Simulation summary

beta-Ge3N4 (P63/m), +3.6% uniaxial strain along [1-100], other dimensions held; MACE-MPA-0+D3(BJ) (machine-learned potential); E<sub>strain</sub>: 13.19 meV per atom; σ<sub>uniaxial</sub> (tensile > 0): 9.319 GPa
Ni<sub>4</sub>GeSi<sub>3</sub> (Pm), +1.5% biaxial strain parallel to (001); GFN1-xTB (tight binding) (remark: doubtful: it relaxed to a cell whose proportions differ from the given one's by over 8%); E<sub>strain</sub>: 2.091 meV per atom; half-trace of the in-plane stress tensor (compression negative): 1.735 GPa
Y<sub>2</sub>OTe<sub>2</sub> (P-6m2), -2% uniaxial deformation along [0001]; SevenNet-0+D3(BJ) (machine-learned potential); E<sub>strain</sub>: 4.667 meV per atom; σ<sub>uniaxial</sub> (tensile > 0): -2.834 GPa
SbNi<sub>2</sub>AlO<sub>6</sub> (R3), +2% biaxial strain parallel to (0001); PET-OMat-S (machine-learned potential); E<sub>strain</sub>: 9.695 meV per atom; half-trace of the in-plane stress tensor (compression negative): 7.296 GPa
Bi<sub>2</sub>Sb<sub>2</sub>Se<sub>3</sub>STe<sub>2</sub> (Pm), strained +1.5% in shear between [100] and [010]; PET-OMAD-S+D3(BJ) (machine-learned potential); E<sub>strain</sub>: 0.481 meV per atom; τ: 0.398 GPa
Ba2TiPbO6 (Amm2), +0.75% biaxial strain in the (001) plane; DFT (PBE); E<sub>strain</sub>: 1.092 meV per atom; half-trace of the in-plane stress tensor (compression negative): 1.642 GPa
spinel Ni<sub>3</sub>S<sub>4</sub>, (001) biaxial strain, ε<sub>∥</sub> = -2.4%, ε<sub>⊥</sub> = 0; SevenNet-l3i5 (machine-learned potential); E<sub>strain</sub>: 15.36 meV per atom; half-trace of the in-plane stress tensor (compression negative): -7.286 GPa
Pt<sub>3</sub>Fe (P4/mmm), +3.6% biaxial strain parallel to (001); MACE-MPA-0 (machine-learned potential); E<sub>strain</sub>: 31.32 meV per atom; half-trace of the in-plane stress tensor (compression negative): 8.383 GPa
fcc Co, -0.75% uniaxial deformation along [111]; MACE-MPA-0 (machine-learned potential); E<sub>strain</sub>: 0.689 meV per atom; σ<sub>uniaxial</sub> (tensile > 0): -2.716 GPa
La<sub>2</sub>MnCoSi<sub>2</sub> (P-4m2), +1.2% uniaxial deformation along [110]; MACE-MPA-0 (machine-learned potential); E<sub>strain</sub>: 0.966 meV per atom; σ<sub>uniaxial</sub> (tensile > 0): 1.250 GPa
cubic perovskite KMgF3 (Pm-3m), -0.5% biaxial strain in the (110) plane; RPBE; E<sub>strain</sub>: 0.365 meV per atom; half-trace of the in-plane stress tensor (compression negative): -0.623 GPa
Hf<sub>4</sub>Zr<sub>2</sub>NbN<sub>7</sub> (C2/m), +1.5% uniaxial deformation along [001]; MACE-MPA-0 (machine-learned potential); E<sub>strain</sub>: 2.251 meV per atom; σ<sub>uniaxial</sub> (tensile > 0): 4.038 GPa